PBEsol predicts that ZrBiLaSrO6 [R3] has an energy of mixing from SrBi2ZrO6 and SrLa2ZrO6 in the R3 structure of -6.747 meV/atom.